Computed values

With PET-MAD-S 1.6 (machine-learned potential), we obtain for LaAg3Si2 (Cmmm) a Voigt–Reuss–Hill shear modulus of 32.35 GPa, a polycrystalline Young's modulus (Hill) of 86.71 GPa, a ν_VRH of 0.340, a longitudinal wave velocity of the polycrystalline aggregate of 4.259 km s⁻¹, a S-wave velocity of the polycrystalline material of 2.096 km s⁻¹ and a Debye temperature derived from elastic moduli of 260.3 K.

Calculations on SnZrS4 (I-4) with DFT-PBEsol yield a Voigt–Reuss–Hill shear modulus of 5.67 GPa, a polycrystalline Young's modulus (Hill) of 14.37 GPa, a second-order elastic constant C11 of 15.28 GPa, a second-order elastic constant C12 of 3.17 GPa and a second-order elastic constant C13 of 13.20 GPa.

Calculations on InPt2TiCa (I-4m2) with PET-MAD-S 1.6 (machine-learned potential) yield a Voigt–Reuss–Hill shear modulus of 27.51 GPa, a polycrystalline Young's modulus (Hill) of 75.70 GPa, a second-order elastic constant C11 of 117.0 GPa, a second-order elastic constant C12 of 83.65 GPa, a second-order elastic constant C13 of 90.61 GPa and a second-order elastic constant C33 of 174.0 GPa.

With PET-MAD-S 1.6 (machine-learned potential), we obtain for Cu3HfSe2S2 (Cmm2) a Voigt–Reuss–Hill shear modulus of 17.94 GPa, a polycrystalline Young's modulus (Hill) of 45.54 GPa, a largest normal-mode wavenumber at the simulation cell's Brillouin-zone center of 376.1 cm⁻¹, an energy relative to the composition-weighted average of HfCu3S4 and HfCu3Se4 in their P-43m forms of -7.935 meV atom⁻¹, a ν_VRH of 0.269 and a longitudinal wave velocity of the polycrystalline aggregate of 3.191 km s⁻¹.